Calculated properties

| Compound | Case | Theory | Remark | Height of the monolayer's topmost atom above that of the uncoated surface, excluding hydrogen atoms [Å] |
|---|---|---|---|---|
| bare Pd(111) | ordered monolayer of the thiol C6H6S (R-SH → RS* + ½ H2, R = phenyl), 4.36 molecules per nm², 2 per cell | rev-vdW-DF2 | this kind of calculation missed its lab check; r2SCAN+rVV10's magnetism here may be an artefact | 5.5 |